Computed values

When Li₆Sb₄S₉ (C2/m) is calculated with HSE06 hybrid DFT, the calculated E_g is 0.8 eV. We ran r2SCAN+rVV10 on CrVI₄ (Imma) and found that its total magnetic moment per atom is 1.2 μ_B/atom. When TlFe(SO₄)₂ (C2/m) is calculated with r2SCAN+U, the maximum local moment m_max is 4.06 μB, the μ_0M_s is 0.00 T and the energy advantage of parallel spin alignment over the best alternative arrangement is -9 meV per magnetic atom. When TiRh (Cmmm) is calculated with r2SCAN meta-GGA, the E_form is -0.8 eV/atom. Experimentally, TiRh (phase not stated) has a formation enthalpy of -143 kJ/mol (calorimetry at 1400 K, high-temperature mixing calorimetry).